Calculated properties

Compound  Symmetry  System  Theory  Result
fluorite-type strontium chloride  -  strained +1.5% in shear between [110] and [001]  DFT (PBE)  mean nearest-neighbour distance 3.035 Å; minimum distance from Sr to its nearest neighbors 3.035 Å; maximum first-shell bond length around strontium 3.065 Å
LaScGaN3  I4mm  constrained to the YScGaN3 lattice  DFT (PBEsol)  mean nearest-neighbour distance 2.046 Å; mean La-site bond distance (CN = 6) 2.378 Å